Computed values

With PET-OMAD-S (machine-learned potential), we obtain for W2SeO5 (I4/mmm, no. 139) (remark: doubtful: the cell and its end members may not have kept one structure) an excess enthalpy over a mechanical mixture of Pm-3m WO3 and Pm-3m WSe3 of 122.5 meV/atom.